Computed values

With harmonic transition-state theory on r2SCAN+rVV10//rev-vdW-DF2, we obtain for the reaction Mo((CH3)3CNH)((CH3)3CN)(NH)* → Mo((CH3)3CNH2)((CH3)3CN)N* on Mo/N-terminated β-Mo2N(001) (remark: the same calculation in rev-vdW-DF2 missed its lab check on barriers) a log10 kf(200 °C) in s⁻¹ of -8.1, a log10 kf(300 °C) in s⁻¹ of -4.4, a log10 kf(400 °C) in s⁻¹ of -1.8 and a base-10 logarithm of the reverse reaction rate constant in s⁻¹ at 300 °C of 2.4.
With harmonic transition-state theory on rev-vdW-DF2, we obtain for Ru(acac)2* → Ru(CH₃C(O)CHC(CH₂)O)(acac)* + H* on Ru(101̄1) (acac: acetylacetonate) (remark: this method missed its lab check on barriers) a log10 kf(200 °C) in s⁻¹ of 12.0, a log10 kf(300 °C) in s⁻¹ of 12.0, a log10 kf(400 °C) in s⁻¹ of 12.0 and a log10 of the reverse reaction rate per site in s⁻¹ at unit coverages and 300 °C of 6.0.
With harmonic transition-state theory on r2SCAN+rVV10//rev-vdW-DF2, we obtain for the reaction CH3CH* → CH3C* + H* on Rh(211) (remark: the same calculation in rev-vdW-DF2 missed its lab check on barriers; the slab's lower magnetic state isn't used) a log10 kf(200 °C) in s⁻¹ of 12.0, a log10 kf(300 °C) in s⁻¹ of 12.1, a log10 kf(400 °C) in s⁻¹ of 12.2 and a log10 of the reverse reaction rate per site in s⁻¹ at unit coverages and 300 °C of 5.3.
With harmonic transition-state theory on r2SCAN+rVV10//rev-vdW-DF2, we obtain for the dissociation of SiIN(C(CH₃)(NCH₃))(CH₃)* into Me-amd* and SiI* on Si-terminated CoSi₂(111) (Me-amd: N,N'-dimethylacetamidinate) (remark: the same calculation in rev-vdW-DF2 missed its lab check on barriers) a log10 kf(200 °C) in s⁻¹ of 0.7, a log10 kf(300 °C) in s⁻¹ of 2.7, a log10 kf(400 °C) in s⁻¹ of 4.2 and a log10 of the reverse reaction rate per site in s⁻¹ at unit coverages and 300 °C of 1.8.
Calculations on the decomposition of surface-bound CH₃CH₂CH₂CH₂ to surface-bound CH₃CH₂CH₂CH and hydrogen adatom on Co(0001) with harmonic transition-state theory on optB88-vdW//rev-vdW-DF2 (remark: the same calculation in rev-vdW-DF2 missed its lab check on barriers) yield a log10 kf(200 °C) in s⁻¹ of 8.6, a log10 kf(300 °C) in s⁻¹ of 9.4, a log10 kf(400 °C) in s⁻¹ of 10.0 and a log10 of the reverse reaction rate per site in s⁻¹ at unit coverages and 300 °C of 7.7.
With harmonic transition-state theory on optB88-vdW//rev-vdW-DF2, we obtain for the step TaBr₅* + H* → TaBr₄* + HBr* on TaSi₂(101̄2) with Si termination (remark: the same calculation in rev-vdW-DF2 missed its lab check on barriers; the barrier may be far too high, as the path may not begin at the reactant's lowest pose) a log10 of the forward rate coefficient in s⁻¹ per surface site at 200 °C, for unit coverages of the reactants of 1.0, a log10 of the forward rate coefficient in s⁻¹ per surface site at 300 °C, for unit coverages of the reactants of 3.2, a log10 of the forward rate coefficient in s⁻¹ per surface site at 400 °C, for unit coverages of the reactants of 4.7 and a log10 of the reverse reaction rate per site in s⁻¹ at unit coverages and 300 °C of 7.5.
Calculations on the decomposition of surface-bound CH₃CH₂OH to surface-bound CH₂CH₂OH and hydrogen adatom on Cu(111) with harmonic transition-state theory on optB88-vdW//rev-vdW-DF2 (remark: the same calculation in rev-vdW-DF2 missed its lab check on barriers) yield a log10 kf(200 °C) in s⁻¹ of -3.0, a log10 kf(300 °C) in s⁻¹ of -0.5, a log10 kf(400 °C) in s⁻¹ of 1.3, a log10 of the reverse reaction rate per site in s⁻¹ at unit coverages and 300 °C of 6.9 and a log10 of the reactive sticking coefficient at 300 °C of -11.9.
With harmonic transition-state theory on optB88-vdW//rev-vdW-DF2, we obtain for conversion of surface-bound cyclo[CCH₂CH₂CHCCHCH₂CH] to cyclo[CCCH₂CH₂CCHCH₂CH] by O adatoms, with OH* as co-product, on Ir(111) (remark: the same calculation in rev-vdW-DF2 missed its lab check on barriers) a log10 of the forward rate coefficient in s⁻¹ per surface site at 200 °C, for unit coverages of the reactants of -0.4, a log10 of the forward rate coefficient in s⁻¹ per surface site at 300 °C, for unit coverages of the reactants of 2.0, a log10 of the forward rate coefficient in s⁻¹ per surface site at 400 °C, for unit coverages of the reactants of 3.7 and a log10 of the reverse reaction rate per site in s⁻¹ at unit coverages and 300 °C of 1.9.